DFT results

## NbO2 (C2/m)
r²SCAN with spin–orbit coupling results
remark: The undoped crystal's own electrons and holes change the coefficient by 10 μV/K or more up to 10²¹ per cm³ at 300 K, up to 10²¹ at 600 K and up to 10²¹ at 900 K, and the second set's often at heavier doping and lower temperature too. Those values, of which some even have their sign reversed, hang on the overlap, and on giving electrons and holes the same relaxation time. r2SCAN can close a real gap. HSE06 gives these bands a gap of 0.33 eV
thermopower S (undoped, best-conducting direction, 300 K): -39 μV/K
thermopower S (undoped, best-conducting direction, 600 K): -62 μV/K
thermopower S (undoped, best-conducting direction, 900 K): -74 μV/K
thermoelectric power of the undoped crystal along its second-best conducting axis at room temperature: 40 μV/K
thermoelectric power of the undoped crystal along its second-best conducting axis at 600 K: 14 μV/K
thermoelectric power of the undoped crystal along its second-best conducting axis at 900 K: -3 μV/K

## ZrTe₅ (Cmcm)
HSE06 with spin–orbit coupling results
thermopower S (undoped, c direction, 300 K): -128 μV/K
thermopower S (undoped, c direction, 600 K): -109 μV/K
thermopower S (undoped, c direction, 900 K): -93 μV/K

## LaAuGe (P6₃mc)
r²SCAN with spin–orbit coupling results
remark: The undoped crystal's own electrons and holes change the coefficient by 10 μV/K or more up to 10²⁰ per cm³ at 300 K, up to 10²⁰ at 600 K and up to 10²¹ at 900 K, and the second set's often at heavier doping and lower temperature too. Those values, of which some even have their sign reversed, hang on the overlap, and on giving electrons and holes the same relaxation time. r2SCAN can close a real gap
intrinsic Seebeck coefficient along the a axis at room temperature: -5 μV/K
intrinsic Seebeck coefficient along the a axis at 600 K: 1 μV/K
intrinsic Seebeck coefficient along the a axis at 900 K: 9 μV/K
thermopower S (undoped, c direction, 300 K): -28 μV/K
thermopower S (undoped, c direction, 600 K): -70 μV/K
thermopower S (undoped, c direction, 900 K): -105 μV/K

## NbNiTe₅ (Cmcm)
r²SCAN with spin–orbit coupling results
remark: The undoped crystal's own electrons and holes change the coefficient by 10 μV/K or more up to 10²¹ per cm³ at 300 K, up to 10²¹ at 600 K and up to 10²¹ at 900 K, and the second set's often at heavier doping and lower temperature too. Those values, of which some even have their sign reversed, hang on the overlap, and on giving electrons and holes the same relaxation time. r2SCAN can close a real gap. HSE06 gives these bands no gap
intrinsic Seebeck coefficient along the a axis at room temperature: 2 μV/K
intrinsic Seebeck coefficient along the a axis at 600 K: 4 μV/K
intrinsic Seebeck coefficient along the a axis at 900 K: 8 μV/K
Seebeck coefficient Sb of the undoped material at room temperature: 14 μV/K
Seebeck coefficient Sb of the undoped material at 600 K: 22 μV/K
Seebeck coefficient Sb of the undoped material at 900 K: 28 μV/K

## MoO₃ (Pc)
r²SCAN with spin–orbit coupling results
thermopower S (undoped, best-conducting direction, 900 K): -369 μV/K
thermoelectric power of the undoped crystal along its second-best conducting axis at 900 K: -278 μV/K
undoped Seebeck coefficient along the third-best conducting direction at 900 K: -580 μV/K

## PtGeSeS₂ (C2/m)
HSE06 with spin–orbit coupling results
intrinsic Seebeck coefficient at 900 K: -447 μV/K

## Hf₂Ni₂GaBi (I-42d)
HSE06 with spin–orbit coupling results
intrinsic Seebeck coefficient along the a axis at room temperature: -380 μV/K
intrinsic Seebeck coefficient along the a axis at 600 K: -174 μV/K
intrinsic Seebeck coefficient along the a axis at 900 K: -118 μV/K
thermopower S (undoped, c direction, 300 K): 201 μV/K
thermopower S (undoped, c direction, 600 K): -24 μV/K
thermopower S (undoped, c direction, 900 K): -47 μV/K

## Sr3In4Pb (Cmcm)
HSE06 with spin–orbit coupling results
thermopower S (undoped, c direction, 300 K): -20 μV/K
thermopower S (undoped, c direction, 600 K): -29 μV/K
thermopower S (undoped, c direction, 900 K): -20 μV/K

## RhB (P6₃/mmc)
r²SCAN with spin–orbit coupling results
remark: The undoped crystal's own electrons and holes change the coefficient by 10 μV/K or more up to 10²¹ per cm³ at 300 K, up to 10²¹ at 600 K and up to 10²¹ at 900 K, and the second set's often at heavier doping and lower temperature too. Those values hang on the overlap, and on giving electrons and holes the same relaxation time. r2SCAN can close a real gap. HSE06 gives these bands no gap
intrinsic Seebeck coefficient at room temperature: 0 μV/K
intrinsic Seebeck coefficient at 600 K: 0 μV/K
intrinsic Seebeck coefficient at 900 K: 0 μV/K

## Mg₂Cd₃Se₅ (I-4m2)
r²SCAN with spin–orbit coupling results
intrinsic Seebeck coefficient at 900 K: -777 μV/K

## AuInSnSe₃ (Cmcm)
HSE06 with spin–orbit coupling results
intrinsic Seebeck coefficient at room temperature: 108 μV/K
intrinsic Seebeck coefficient at 600 K: 8 μV/K
intrinsic Seebeck coefficient at 900 K: 0 μV/K

## antiperovskite PdCu₃N
r²SCAN with spin–orbit coupling results
remark: The undoped crystal's own electrons and holes change the coefficient by 10 μV/K or more up to 10²⁰ per cm³ at 300 K, up to 10²¹ at 600 K and up to 10²¹ at 900 K, and the second set's often at heavier doping and lower temperature too. Those values, of which some even have their sign reversed, hang on the overlap, and on giving electrons and holes the same relaxation time. r2SCAN can close a real gap. HSE06 gives these bands no gap
intrinsic Seebeck coefficient at room temperature: 23 μV/K
intrinsic Seebeck coefficient at 600 K: 2 μV/K
intrinsic Seebeck coefficient at 900 K: -20 μV/K

## LuIrSi (Pnma)
r²SCAN with spin–orbit coupling results
remark: The undoped crystal's own electrons and holes change the coefficient by 10 μV/K or more up to 10²¹ per cm³ at 300 K, up to 10²¹ at 600 K and up to 10²¹ at 900 K, and the second set's often at heavier doping and lower temperature too. Those values, of which some even have their sign reversed, hang on the overlap, and on giving electrons and holes the same relaxation time. HSE06 gives these bands no gap
intrinsic Seebeck coefficient along the a axis at room temperature: -26 μV/K
intrinsic Seebeck coefficient along the a axis at 600 K: -44 μV/K
intrinsic Seebeck coefficient along the a axis at 900 K: -55 μV/K
Seebeck coefficient Sb of the undoped material at room temperature: -11 μV/K
Seebeck coefficient Sb of the undoped material at 600 K: -17 μV/K
Seebeck coefficient Sb of the undoped material at 900 K: -19 μV/K

## HfCuGe (I4/mmm)
r²SCAN with spin–orbit coupling results
remark: The undoped crystal's own electrons and holes change the coefficient by 10 μV/K or more up to 10²¹ per cm³ at 300 K, up to 10²¹ at 600 K and up to 10²¹ at 900 K, and the second set's often at heavier doping and lower temperature too. Those values hang on the overlap, and on giving electrons and holes the same relaxation time. HSE06 gives these bands no gap
intrinsic Seebeck coefficient along the a axis at room temperature: -1 μV/K
intrinsic Seebeck coefficient along the a axis at 600 K: -2 μV/K
intrinsic Seebeck coefficient along the a axis at 900 K: -3 μV/K
thermopower S (undoped, c direction, 300 K): 3 μV/K
thermopower S (undoped, c direction, 600 K): 7 μV/K
thermopower S (undoped, c direction, 900 K): 13 μV/K

## Sr₃LaP₃ (P2₁3)
r²SCAN with spin–orbit coupling results
intrinsic Seebeck coefficient at 900 K: 422 μV/K

## BaAu2S2 (I41/amd)
r²SCAN with spin–orbit coupling results
intrinsic Seebeck coefficient at 900 K: -417 μV/K